InAlPAs (space group #156); MACE-MPA-0 (machine-learned potential); atomic volume: 25 Å³/atom
Mo3ReS8 (space group #44), +1.2% axial strain in the [100] direction; PBE+D3(BJ); atomic volume: 17 Å³/atom